Computed values

the reaction of the silicon oxynitride model cluster Si(OSiH3)(NH2)2-NHSiH3 with H3PO4 and H3O⁺ in water to break the Si–N bond (extra explicit H2O: 3, etchant: 1 mol/L, preassociated, mechanism: associative) was studied in LC-ωPBE-D3(BJ)/SMD//B3LYP-D4 (remark: this method missed its lab check), where its Gibbs energy of the sixth intermediate relative to the separated reactants (adduct, 25 °C) equals -119.5 kJ/mol, its Gibbs energy of the seventh transition state relative to the separated reactants (Si-N breaks, 25 °C) equals -77.2 kJ/mol and its Gibbs energy of the product complex relative to the separated reactants (25 °C) equals -127.4 kJ/mol.